Computed values

## intermetallic NaEuZn₂ (P4/mmm), pressurized to 1.5 GPa
DFT (PBE) results
density of states within about 0.4 eV of the Fermi level: 1.087 states/eV per atom
largest spin moment on one atom: 6.562 μB